- 6H-SiC(0001̄) contacted by Ag: r²SCAN with HSE06 band edges (remark: this method failed its lab check) electron barrier height 0.93 eV, hole barrier height 1.97 eV; vs experimental value: Ag on SiC (6H): Schottky barrier for electrons 1.1 eV (300 K, n-type, C face, I-V), Schottky barrier for holes 1.15 eV (p-type, photoresponse)
- AlN(0001̄) contacted by TaNi₂Ga: r²SCAN with HSE06 band edges (remark: this method failed its lab check) electron barrier height 2.72 eV, hole barrier height 2.89 eV
- RuB2 on InP(110): r²SCAN with HSE06 band edges (remark: this method failed its lab check) electron barrier height 0.13 eV, hole barrier height 1.21 eV
- HfNi2Ga on diamond(111): r²SCAN with HSE06 band edges (remark: this method failed its lab check) electron barrier height 4.18 eV, hole barrier height 1.12 eV
- H-terminated diamond(110) contacted by ScAu: r²SCAN with HSE06 band edges (remark: this method failed its lab check) electron barrier height 4.72 eV, hole barrier height 0.58 eV
- cubic Co₂MnGa(110)/tetragonal BaTiO₃(110) interface: r²SCAN+rVV10 with HSE06 band edges (remark: this method failed a lab check: a barrier's change between two metals on one substrate) electron barrier height 0.04 eV, hole barrier height 3.25 eV
- Ge(001) contacted by ScPd₂Ga: r²SCAN with HSE06 band edges (remark: this method failed its lab check) electron barrier height 0.47 eV, hole barrier height 0.18 eV
- the interface of Pd(001) on GaN(0001): r2SCAN meta-GGA (remark: the cell has a built-in field; an idealized interface; this method failed its lab check on Si and Ge) Schottky barrier height for electrons 1.34 eV, valence-band Schottky barrier 1.01 eV
- InP(001) contacted by Ni₃Sn₄: r²SCAN with HSE06 band edges (remark: this method failed its lab check) electron barrier height 0.40 eV, hole barrier height 0.93 eV
- Ir(001) on SiO2(100) (rutile structure): r²SCAN+rVV10 with HSE06 band edges electron barrier height 3.35 eV
- P4/mmm BaNb7O9(001) on Fm-3m ZrO2(111): r²SCAN+rVV10 with HSE06 band edges (remark: this method failed a lab check: a barrier's change between two metals on one substrate) electron barrier height 0.82 eV, hole barrier height 4.18 eV
- CoAl(110) on top of fluorite-structured BaF₂(110): r²SCAN+rVV10 with HSE06 band edges electron barrier height 2.88 eV
- monolayer ZrSe3 on Sb(01-12): r²SCAN+rVV10 with HSE06 band edges (remark: the sheet didn't stay whole; this method failed a lab check: a barrier's change between two contacts, against spectra) electron barrier height 0.662 eV, hole barrier height 0.562 eV
- ZnO(0001) contacted by CaGe: r²SCAN with HSE06 band edges (remark: this method failed its lab check) electron barrier height -0.77 eV, hole barrier height 3.27 eV
- Sn-for-Ge/Si substitution at the C49-phase TiSi₂(010)/Si₀.₅Ge₀.₅(001) interface, at a coverage of 1.62 × 10¹⁴ atoms cm⁻²: HSE06 hybrid DFT (remark: an idealized interface; the same calculation in r2SCAN failed its lab check) Schottky barrier height for electrons 0.61 eV, valence-band Schottky barrier 0.32 eV
- TaNi3 on AlGaAs2(001): r²SCAN with HSE06 band edges (remark: this method failed its lab check) electron barrier height 0.96 eV, hole barrier height 0.78 eV